trigonal LaBi2Te4I (No. 156)
functional: HSE06 with spin-orbit coupling
HSE06 Rashba coefficient αR at the CBM: 3.62 eV Å
overall uniaxial spin fraction at the conduction band minimum in HSE06: 50 %
offset of the smallest direct gap above the band gap from the HSE06 hybrid functional with spin-orbit interaction: 0.00 eV
HSE06 overall share of valence-band-edge spins along a single axis: 50 %
valley splitting at the valence band maximum (HSE06): 0.000 meV